Simulation summary

r2SCAN gives Au3Pd6Te (space group P21/m) a states at the Fermi level per eV per atom of its element (Pd 4d) of 0.38, a states at the Fermi level per eV per atom of its element (Au 5d) of 0.12, a states at the Fermi level per eV per atom of its element (Te 5s) of 0.066 and a states at the Fermi level per eV per atom of its element (Te 5p) of 0.51.

r2SCAN predicts that Pd3SrSi2 (space group P6/mmm) has a states at the Fermi level per eV per atom of its element (Sr 4d) of 0.68, a states at the Fermi level per eV per atom of its element (Pd 4d) of 0.19 and a states at the Fermi level per eV per atom of its element (Si 3p) of 0.38.

r2SCAN predicts that In5RhPr (space group P4/mmm) has a states at the Fermi level per eV per atom of its element (Pr 5d) of 0.38, a states at the Fermi level per eV per atom of its element (Rh 4d) of 0.29, a states at the Fermi level per eV per atom of its element (In 5s) of 0.040 and a states at the Fermi level per eV per atom of its element (In 5p) of 0.18.

r2SCAN predicts that Ga9Ni4Ti11 (space group Cmmm) has a states at the Fermi level per eV per atom of its element (Ti 3d) of 0.71, a states at the Fermi level per eV per atom of its element (Ni 3d) of 0.38, a states at the Fermi level per eV per atom of its element (Ga 4s) of 0.013 and a states at the Fermi level per eV per atom of its element (Ga 4p) of 0.13.

r2SCAN gives In2YBa (space group P4/mmm) a states at the Fermi level per eV per atom of its element (Ba 5d) of 0.57, a states at the Fermi level per eV per atom of its element (Y 4d) of 0.78, a states at the Fermi level per eV per atom of its element (In 5s) of 0.066 and a states at the Fermi level per eV per atom of its element (In 5p) of 0.43.

r2SCAN predicts that Ga2Pd3Mg2 (space group C2/m) has a states at the Fermi level per eV per atom of its element (Pd 4d) of 0.14, a states at the Fermi level per eV per atom of its element (Ga 4s) of 0.057 and a states at the Fermi level per eV per atom of its element (Ga 4p) of 0.40.

r2SCAN gives InNi16Ca2 (space group R3m) a states at the Fermi level per eV per atom of its element (Ca 3d) of 0.13, a states at the Fermi level per eV per atom of its element (Ni 3d) of 1.14, a states at the Fermi level per eV per atom of its element (In 5s) of 0.10 and a states at the Fermi level per eV per atom of its element (In 5p) of 0.21.

r2SCAN predicts that Pd7LaP2 (space group I4/mmm) has a states at the Fermi level per eV per atom of its element (La 5d) of 0.26, a states at the Fermi level per eV per atom of its element (La 4f) of 0.025, a states at the Fermi level per eV per atom of its element (Pd 4d) of 0.30 and a states at the Fermi level per eV per atom of its element (P 3p) of 0.59.

r2SCAN predicts that ScTa2Pt9 (space group P4/mmm) has a states at the Fermi level per eV per atom of its element (Sc 3d) of 0.21, a states at the Fermi level per eV per atom of its element (Ta 5d) of 1.67 and a states at the Fermi level per eV per atom of its element (Pt 5d) of 0.26.

r2SCAN predicts that Ni4CaSrGe2 (space group P-6m2) has a states at the Fermi level per eV per atom of its element (Sr 4d) of 0.33, a states at the Fermi level per eV per atom of its element (Ca 3d) of 0.23, a states at the Fermi level per eV per atom of its element (Ni 3d) of 0.59, a states at the Fermi level per eV per atom of its element (Ge 4s) of 0.023 and a states at the Fermi level per eV per atom of its element (Ge 4p) of 0.40.

r2SCAN gives NiPd4ZnGa2 (space group P4/mmm) a states at the Fermi level per eV per atom of its element (Ni 3d) of 1.13, a states at the Fermi level per eV per atom of its element (Pd 4d) of 0.23, a states at the Fermi level per eV per atom of its element (Zn 3d) of 0.007, a states at the Fermi level per eV per atom of its element (Ga 4s) of 0.051 and a states at the Fermi level per eV per atom of its element (Ga 4p) of 0.38.

r2SCAN gives Tl (space group P63/mmc) a states at the Fermi level per eV per atom of its element (Tl 6s) of 0.091 and a states at the Fermi level per eV per atom of its element (Tl 6p) of 0.30.

r2SCAN predicts that Ca2CuAu (space group P21/m) has a states at the Fermi level per eV per atom of its element (Ca 3d) of 0.52, a states at the Fermi level per eV per atom of its element (Cu 3d) of 0.058 and a states at the Fermi level per eV per atom of its element (Au 5d) of 0.050.

r2SCAN gives AlRu2Y2 (space group Immm) a states at the Fermi level per eV per atom of its element (Y 4d) of 0.44, a states at the Fermi level per eV per atom of its element (Ru 4d) of 0.92 and a states at the Fermi level per eV per atom of its element (Al 3p) of 0.22.

r2SCAN+rVV10 gives Ca5GaBi6 (space group C2/m) a states at the Fermi level per eV per atom of its element (Ca 3d) of 0.24, a states at the Fermi level per eV per atom of its element (Ga 4s) of 0.060, a states at the Fermi level per eV per atom of its element (Ga 4p) of 0.34, a states at the Fermi level per eV per atom of its element (Bi 6s) of 0.030 and a states at the Fermi level per eV per atom of its element (Bi 6p) of 0.52.

r2SCAN gives Au2Cu5Pt (space group I4/mmm) a states at the Fermi level per eV per atom of its element (Pt 5d) of 0.29, a states at the Fermi level per eV per atom of its element (Cu 3d) of 0.11 and a states at the Fermi level per eV per atom of its element (Au 5d) of 0.063.